Computed values

r2SCAN meta-GGA gives H-doped Σ3 (111)[11̄0] symmetric tilt grain boundary of fcc Al (most stable interstitial site, one solute atom per 0.83 nm²) (remark: this method missed its lab check) a solute segregation energy, referenced to an interstitial site in bulk Al (negative values favour segregation) of -0.03 eV.